Computed values

| Compound | Space group | Case | Functional | Remark | Result |
|---|---|---|---|---|---|
| non-crystalline SiO2 layer over a non-crystalline InGaZnO4 underlayer | - | model's only O atom bonded to three Zn and one In in the amorphous InGaZnO4 in a stack | PBEsol on HSE06 geometries | atoms' shifts narrowly missed their lab check; one small model of the interface | initial-state O 1s binding-energy shift (relative to the mean line inside the amorphous InGaZnO4) -0.15 eV |
| alpha-SnO | P4/nmm | La on Sn's site | HSE06 hybrid DFT | a further charge may be stable; this method missed its lab check | highest stable charge 1 e; lowest stable charge 0.00 e |
| breakdown of Rh(CH2CHCH2)2(CH2CHCH) already adsorbed on Al/Rh-terminated RhAl(110) into Rh(CH2CHCH2)2* and CH2CHCH* | - | - | rev-vdW-DF2 | - | Rh-C distance in the transition state (breaking bond) 2.98 Å; magnitude of the transition state's imaginary frequency (rigid slab) 44 cm-1; net Bader charge on the adsorbate in the transition state -2.27 e; zero-point correction to the forward barrier -0.08 eV |
| N/GaN(10-10) (single adatom, bare surface) | - | - | transition-state theory on PBEsol with r2SCAN+rVV10's prefactor | the same calculation in r2SCAN+rVV10 missed its lab check on barriers; the adatom is metastable, as it's lower once it enters or rearranges the surface | rate per path of hopping in the easiest direction (25 °C) 2.5e-25 s⁻¹; rate per path of hopping in the easiest direction (100 °C) 1.1e-17 s⁻¹; rate per path of hopping in the easiest direction (250 °C) 5.5e-09 s⁻¹; rate per path of hopping in the easiest direction (400 °C) 0.00038 s⁻¹ |
| In-Ga-Zn oxide (amorphous, 3:1:1 metal atomic ratio) | - | O atom (neighbours Zn at 1.91 Å (which has 4 O), In at 2.10 Å (6 O), In at 2.14 Å (5 O); 2.8 Å from the defect) at interstitial H (charge -1; as H on metal; nearest metals Zn at 1.7 Å, In at 1.9 Å, Zn at 2.3 Å, In at 2.7 Å and In at 3.3 Å) | r2SCAN meta-GGA | such values missed their lab check; a learned potential made the glass; usually not the lowest form at this charge; includes a lasting rearrangement of the glass | quadrupole coupling C_Q of ¹⁷O 5.06 MHz; field-gradient asymmetry η 0.74 |
| pre-addition complex of MoO2Br2 with H2O en route to MoO(OH)2Br2 in the gas phase | - | spin multiplicity 1 | ωB97M-V//ωB97X-D3(BJ) | not checked against measurements | enthalpy at 298 K relative to the separated reactants -36.1 kJ/mol |
| the reaction Ti(CH3CH(CH2)CH3)Cl3* → TiCl3* + CH3CH(CH2)CH3* on Al-terminated γ-TiAl(110) | - | - | optB88-vdW//rev-vdW-DF2 | this method puts whole depositions too far uphill | reaction energy (each species adsorbed separately) 0.33 eV |
| an isolated pair of neutral La and Pt atoms | - | lowest electronic state found, positive if the Pt end is positive | scalar-relativistic r2SCAN | - | dipole moment (0.9 Å apart) 0.93 D; dipole moment (1 Å apart) 0.10 D; dipole moment (1.1 Å apart) -3.36 D; dipole moment (1.2 Å apart) -5.20 D; dipole moment (1.3 Å apart) -6.26 D; dipole moment (1.4 Å apart) -6.84 D |
| gaseous Rh(OH)2⁻ | - | triplet, anion of: dihydroxorhodium | ωB97X-D3(BJ) | - | Rh-O distance (center to ligand) 1.972 Å; O-Rh-O angle 179 degrees |
| alpha-alumina | R-3c | As_O, -1 charge state, 1 × 10²⁰ defects per cm³, excluding scattering by free carriers, isotropic average | HSE06 (partly with r2SCAN force constants) + T-matrix and Boltzmann transport | the same calculation in r2SCAN missed its lab check on dopants that give free carriers; the defect's scattering is probably a little low | lattice thermal conductivity at 300 K (with only the defect's force-constant change) 25.8 W/(m K) |
| an isolated pair of neutral Rh and Tl atoms | - | lowest electronic state found, classical scattering by the repulsive part of the potential, by centre-of-mass energy | scalar-relativistic MP2 | not checked against measurements; far from CCSD(T), as second order isn't enough | momentum-transfer cross section (at 100 eV) 5.61 Å² |
| first intermediate in the aqueous cleavage of the Al-O bond of Al(OH)2(H2O)-OSi(OH)3 (a cluster model of a silicate of Al) by two HF | - | 3 further explicit waters, etchant at 1 mol/L, its parts already together, a path on which the metal first binds the new group; at this point: with the bond whole and a new group other than water on the metal | B3LYP-D4/C-PCM | - | Al-O distance (bond to the leaving group) 1.745 Å; Al-F distance (new bond) 1.717 Å; angle between the new bond and the bond to the leaving group 123 degrees |
| wurtzite AlN with 8.33% Zn and 8.33% Ti on the cation sublattice | - | (0001) film, -1% epitaxial strain, one Al40Zn4Ti4N48 SQS supercell | r2SCAN meta-GGA | not checked against measurements | static permittivity perpendicular to c (at fixed strain) 8.62; static permittivity along c (at fixed strain) 11.10 |
| gaseous AlMe3 | - | name: trimethylaluminium (TMA) | ωB97M-V//ωB97X-D3(BJ) | - | vertical ionization energy 9.79 eV; adiabatic ionization energy 8.90 eV |
| gallium phosphide (GaP) | - | Ge_Ga | DD-RSH-CAM | a lower state may be missing; a charge may not be stable; this method missed its lab check on levels | emission width at 300 K (hole capture at charge 0) 0.30 eV |
| gaseous As(vinyl)3 | - | name: trivinylarsine | binary-encounter-Bethe (BEB) theory on Hartree-Fock orbitals with an ωB97M-V threshold | not checked against measurements | total electron-impact ionization cross section at 10 eV 0.330 Å²; total electron-impact ionization cross section at 12 eV 1.42 Å²; total electron-impact ionization cross section at 15 eV 3.63 Å²; total electron-impact ionization cross section at 20 eV 7.49 Å²; total electron-impact ionization cross section at 30 eV 13.2 Å²; total electron-impact ionization cross section at 50 eV 17.6 Å² |
| splitting of chemisorbed SiHBr2 into adsorbed SiBr2 and a hydrogen adatom on Si-terminated NbSi2(10-12) | - | - | harmonic transition-state theory on r2SCAN+rVV10//rev-vdW-DF2 | the same calculation in rev-vdW-DF2 missed its lab check on barriers | log10 of the forward rate constant in s⁻¹ (200 °C) 11.3; log10 of the forward rate constant in s⁻¹ (300 °C) 11.6; log10 of the forward rate constant in s⁻¹ (400 °C) 11.9; log10 of the backward rate constant in s⁻¹ (300 °C, per site at unit coverages) 8.4 |
| BN/Al2Se3 heterobilayer with polar α-In2Se3-type Al2Se3 | - | √7×√7 on √3×√3 cells, rotated by 11°, the polar layer strained to fit, the polar layer's dipole away from BN, which lies on its sixfold side | HSE06-D3(BJ) on r2SCAN+rVV10 geometries | not checked against measurements | electrostatic potential step (vacuum above minus below) -1.760 V |
| diamond (carbon) | - | migration of the Au interstitial, path: the lowest for long-range travel, charge +1 | HSE06 hybrid DFT | the same calculation in r2SCAN missed its lab check | migration volume (positive if pressure raises the barrier) 0.7 Å³; slope of the migration barrier with tensile biaxial strain in the (001) plane (minimum over orientations) -150 meV/%; slope of the migration barrier with tensile biaxial strain in the (001) plane (maximum over orientations) 156 meV/%; slope of the migration barrier with tensile strain under uniaxial stress along [110] (minimum over orientations) -159 meV/%; slope of the migration barrier with tensile strain under uniaxial stress along [110] (maximum over orientations) 314 meV/% |
| nickel monoaluminide (NiAl) | Pm-3m | free-standing 0.46 nm diameter [100] nanowire, 4-atom Al2Ni2 repeat unit | RPBE on rescaled r2SCAN geometries | this method missed its lab check on elements' work functions; the relaxation wasn't fully converged | work function 3.95 eV |
| In-Ga-Zn oxide (amorphous, 10:1:1 metal atomic ratio) | - | O atom (neighbours Ga at 1.91 Å (which has 3 O), Zn at 2.00 Å (5 O), In at 2.17 Å (5 O), In at 2.33 Å (5 O); 3.26 Å from the defect) at an O vacancy (charge +1; the missing O was bonded to 2 In and 1 Ga; nearest metals Ga at 2.0 Å, In at 2.3 Å, In at 2.7 Å, Zn at 3.6 Å and Ga at 3.8 Å) | HSE06 on r2SCAN geometries | a learned potential made the glass; this form is never the stable one in HSE06 | net s spin on the atom (in its PAW sphere) 0.005 electrons; net p spin on the atom (in its PAW sphere) 0.026 electrons |
| C in place of O in a stack of (010) monoclinic HfO2 between (001) TiN electrodes | - | monoclinic HfO2 region, 9.3 Å away from the last atomic plane of the electrode at interface 1, bonded to 3×Hf, 9.4×10¹³ cm⁻² | r2SCAN meta-GGA | one site in one model; includes a wider rearrangement of the stack; a lone defect's would differ; not checked against measurements | formation energy at the electrode's Fermi level (against graphite and O2 molecules) 7.16 eV |
| SrZn11 | I41/amd | relaxed using the r2SCAN functional | HSE06 + Boltzmann transport with a constant mean free path | the same calculation in r2SCAN missed its lab check; the mean Hall coefficient's sign depends on the scattering that is assumed | ordinary weak-field Hall coefficient at 295 K (negative if electron-like) (field along a) 2.98 ×10⁻¹⁰ m³/C; ordinary weak-field Hall coefficient at 295 K (negative if electron-like) (field along c) -0.435 ×10⁻¹⁰ m³/C; ordinary weak-field Hall coefficient at 295 K (negative if electron-like) (averaged over directions) 1.84 ×10⁻¹⁰ m³/C |
| molybdenum (Mo) | Im-3m | free-standing 1.1 nm thick (100) film, slab of 7 atomic layers, ordered N adlayer (10.1 atoms/nm²) on the top surface, 300 K, transport along [011] | RPBE on rescaled r2SCAN geometries | not checked against measurements; for the clean film: functionals differ widely on its moments | ratio to the clean film's ballistic conductance (along the same crystal direction) 0.777 |
| amorphous InZnO_x (In/Zn = 1/3) | - | O atom (neighbours Zn at 2.06 Å (which has 3 O), Zn at 2.08 Å (4 O), Zn at 2.09 Å (5 O), In at 2.14 Å (5 O); 2.6 Å from the defect) at an O vacancy holding one H (charge +1; as H on metal; the missing O was bonded to 1 In and 3 Zn; nearest metals Zn at 2.0 Å, Zn at 2.0 Å, In at 2.4 Å, Zn at 2.4 Å and Zn at 3.2 Å) | HSE06 on r2SCAN geometries | such values missed their lab check; a learned potential made the glass | quadrupole coupling C_Q of ¹⁷O 5.22 MHz; field-gradient asymmetry η 0.56 |
| product complex of the gas-phase protolysis CoCp2 + N2H4 → Co(NH2NH)Cp + CpH | - | doublet spin state | ωB97X-D3(BJ) | - | Co-C distance (bond that the reaction breaks) 3.55 Å; Co-C Mayer bond order (bond that the reaction breaks) 0.00; H-N distance (bond that the reaction breaks) 2.51 Å; H-N Mayer bond order (bond that the reaction breaks) 0.00; Co-N distance (bond that the reaction forms) 1.85 Å; Co-N Mayer bond order (bond that the reaction forms) 1.41 |
| organosilicate glass (SiCOH) with 25% of the bridging O atoms replaced by CH2 (Si32C16O48H32 supercell) | - | one Ne atom, at one supercell's bottleneck, ringed by 7 Si and 7 O atoms and centred 2.46 Å from the nearest atom of the empty host, with a closest Ne–O contact of 2.57 Å | PBE0-D3(BJ) on r2SCAN+rVV10 geometries | not checked against measurements; the glass is a bond-switching model | barrier to permeation (highest point of the easiest path through the glass, relative to the free gas) 0.19 eV; barrier to diffusion (highest point of the easiest path through the glass, relative to the lowest site) 0.24 eV |
| the reaction Rh(PF3)* → Rh* + PF3* on Rh(211) | - | - | harmonic transition-state theory on optB88-vdW//rev-vdW-DF2 | the same calculation in rev-vdW-DF2 missed its lab check on barriers; no saddle, as the path falls straight to the products | log10 of the forward rate constant in s⁻¹ (200 °C) 11.0; log10 of the forward rate constant in s⁻¹ (300 °C) 11.2; log10 of the forward rate constant in s⁻¹ (400 °C) 11.4; log10 of the backward rate constant in s⁻¹ (300 °C, per site at unit coverages) 10.7 |
| silicon (Si) | - | (C_i + H_i) complex, spin state with total moment 1 μB for defect charge 0 and 0 μB for defect charge -1 | HSE06 hybrid DFT | such values missed their lab check | relaxation energy (charge 0, from the geometry of charge -1) 0.23 eV; Huang Rhys factor (charge 0, from the geometry of charge -1) 12; effective phonon energy (charge 0, along the 0/-1 configuration coordinate) 19 meV; relaxation energy (charge -1, from the geometry of charge 0) 0.17 eV; Huang Rhys factor (charge -1, from the geometry of charge 0) 9.1; effective phonon energy (charge -1, along the 0/-1 configuration coordinate) 19 meV |
| Ge in place of one Si atom 4.5 Å below the Si-terminated hexagonal MoSi2(10-11) surface | - | - | rev-vdW-DF2 | this method missed its lab check on pure metals | substitution energy (Ge taken from solid Ge, Si returned to solid Si) 0.63 eV |
| cubic boron arsenide | F-43m | Hf_B | r2SCAN meta-GGA | this charge state isn't settled | Bader charge of the Hf atom (defect charge +1) 1.65 e; Bader charge of the Hf atom (defect charge -1) 1.47 e |
| fcc Ir | Fm-3m | Al on Ir's site next to a vacancy of Ir, in the lowest form on its migration path | DFT (PBEsol) | this method missed its lab check | lowest principal value of the elastic dipole (positive if it expands the crystal) -13.7 eV; middle principal value of the elastic dipole (positive if it expands the crystal) -13.3 eV; highest principal value of the elastic dipole (positive if it expands the crystal) -12.1 eV |